First-principles data

CeU3B3C5 (space group Pmm2) was studied in HSE, where its mean density of states in a window of roughly ±0.4 eV centred on EF equals 0.503 states/eV per atom.